crystal & space group & system & functional & remark & result & experiment \\
\hline
α-GeTe & R3m & Re$_{Ge}$, substitution level 1/27 & GGA-PBEsol & - & calculated energy separation between the highest filled and lowest empty states 0.000 eV & - \\
PTi & I4$_{1}$md & - & r2SCAN meta-GGA & - & mean atomic volume 15.6 Å^3/atom & - \\
CuGeZr & I4/mmm & - & r2SCAN meta-GGA & - & unit-cell edge length a 3.802 angstrom; c 13.55 angstrom & - \\
CdPb$_{2}$Se$_{3}$ & Immm & - & GGA-PBEsol & - & shear modulus (VRH average) 25.19 GPa; E$_{VRH}$ 65.95 GPa; Poisson's ratio (Voigt–Reuss–Hill average) 0.309; longitudinal sound velocity v$_{l}$ (polycrystalline) 3.373 km/s; speed of sound (shear waves, polycrystal) 1.773 km/s; θ$_{D}$ from elastic constants 198.3 K & - \\
CdSe & P4$_{2}$/mnm & (001) slab, 4.3 Å thick film & HSEsol & - & calculated minimum direct band gap 3.244 eV & bulk CdSe (hexagonal, P63mc): band gap 1.8 eV \\
AsGaIn$_{3}$P$_{3}$ & Amm2 & Ti$_{Ga}$, substitution level 1/4 & HSE06 hybrid DFT & doubtful: it includes the strain energy of another functional's geometry & substitutional energy -0.06 eV & - \\
MoZn$_{3}$ & Pm$\bar{3}$m & (111) slab, 4.4 Å thick film & GGA-PBEsol & - & E$_{surf}$ 1.85 J/m^2 & - \\
Ir$_{4}$Mg & I4/m & (110) slab, 8.6 Å thick film & r2SCAN+rVV10 & - & density of states within about 0.2 eV of the Fermi energy 0.876 states/eV per atom & - \\